Computed values

near-interface V_O, amorphous Al2O3 on 1L MoS2, 3.8 Å deep in amorphous Al2O3 from interface 2, site coordinated to 3 Al, EF = 0 measured from the VBM of 1L MoS2, molecular O2 reference by r2SCAN+rVV10 (remark: one site in one model; not checked against measurements) → formation energy (charge 0) 6.81 eV
Al vacancy near the interface of a Si3N4 layer on the polar faces of Al0.25Ga0.75N, 5.8 Å into the Al0.25Ga0.75N from interface 1, the metal face, (0001), of Al0.25Ga0.75N against Si3N4, at a site bonded to 4 N, Fermi level at the VBM of Al0.25Ga0.75N, against fcc Al by HISS (remark: one site in one model; a hybrid's energy for a metal is a doubtful reference; not checked against measurements) → formation energy (charge 0) 10.09 eV, formation energy (charge -1) 11.87 eV, formation energy (charge -2) 14.22 eV, formation energy (charge -3) 17.07 eV
Al(CH3)2 on aluminum-terminated RuAl(100) with a pre-existing acetylacetonate (acac) coverage of 2.5 per nm², 1.61 nm² cell, acac: acetylacetonate by optB88-vdW//rev-vdW-DF2 (remark: the same calculation in rev-vdW-DF2 missed its lab check on clean surfaces) → formation energy (against Al(s), CH4(g) and H2(g)) 0.34 eV
Hf-site In near the a-HfO2/a-InGa3Zn2O8 interface, site 5.7 Å deep on the a-HfO2 side of interface 1, coordinated by 7 O, EF = E_VBM(a-InGa3Zn2O8), μ_In from tetragonal In and μ_Hf from hcp Hf by HISS (remark: one site in one model; a hybrid's energy for a metal is a doubtful reference; not checked against measurements) → formation energy (charge +1) 5.83 eV, formation energy (charge 0) 8.60 eV, formation energy (charge -1) 10.18 eV
(O2)_i in amorphous In–Ga–Zn–O (In:Ga:Zn = 5:1:6), adjacent to a void, where the 0 charge state is a spin-triplet O2 molecule with one O coordinated to no cation and the other to Zn at 2.32 Å, Fermi energy at the conduction band edge, with respect to gaseous O2 by hybrid DFT (HSE06) (remark: a learned potential made the glass; not checked against measurements, and a related check on crystals missed; without dispersion; one site in one model) → formation energy (charge -1) 0.58 eV
O-vacancy defect near the interface between Al2SiO5 and GaN(0001), 1.5 Å into the amorphous Al2SiO5 from interface 2, the N face, (000-1), of GaN against Al2SiO5, at a site bonded to 2 Al + 1 Si, Fermi level at the VBM of GaN, against O2 molecules by DFT (r2SCAN) (remark: one site in one model; not checked against measurements) → formation energy (charge +1) 4.30 eV, formation energy (charge 0) 5.90 eV
CHCHCCHCHCHCCO adsorbed on the Rh (100) facet by r2SCAN+rVV10//rev-vdW-DF2 (remark: the same calculation in rev-vdW-DF2 missed its lab check) → formation energy (against CH4(g), H2O(g) and H2(g)) 7.78 eV
SiHCl2 adsorbed on Si-terminated tetragonal WSi2(112) precovered with 14.5 F per nm², 1.24 nm² cell by r2SCAN+rVV10//rev-vdW-DF2 (remark: the same calculation in rev-vdW-DF2 missed its lab check on clean surfaces; the surface itself rearranges; the layer rearranges into a higher form than its reference, and a lower one may exist; the layer has a lower arrangement that the search missed; may include a further rebuilding of the surface) → formation energy (against HCl(g), SiH4(g) and H2(g)) -2.07 eV
SiH3 on Si-terminated Mo3Si(110) with a preadsorbed CH3 density of 7.4 × 10¹⁴ cm⁻², surface cell area 1.35 nm² by rev-vdW-DF2 (remark: this method missed its lab check on clean surfaces; the layer rearranges into a lower form than its reference) → formation energy (against SiH4(g) and H2(g)) -0.41 eV, change in adsorption energy from the clean surface (positive if weaker) 0.77 eV
an N vacancy near the interface of amorphous Al2O3 on amorphous Si3N4, 4.1 Å into the amorphous Si3N4 from interface 2, at a site bonded to 2 Si, Fermi level at the VBM of amorphous Si3N4, against N2 molecules by HISS (remark: one site in one model; its rebonding leaves an atom further out short of a bond; not converged with the cell's size; not checked against measurements) → formation energy (charge +3) -2.10 eV
hydrogen interstitial near the heterointerface of an amorphous HfO2 film on amorphous Al2O3, 1.1 Å into a-Al2O3 from interface 1, q = +1: 1 O neighbors, q = -1: 1 Al + 1 Hf neighbors, EF = E_VBM(a-HfO2), H2 molecule reference by DFT (r2SCAN) (remark: one site in one model; not checked against measurements) → formation energy (charge 0) 2.21 eV, formation energy (charge -1) 3.54 eV
near-interface interstitial H atom in the HfO2-on-GaAs(110) stack, 1.9 Å into the GaAs from interface 2, the lower (110) face of GaAs against HfO2, bonded to 1 As + 1 Ga at charge +1, bonded to 1 Ga at charge -1, Fermi level at the VBM of GaAs, against H2 molecules by HISS (remark: one site in one model; its depth differs with its charge; not checked against measurements) → formation energy (charge +1) 0.63 eV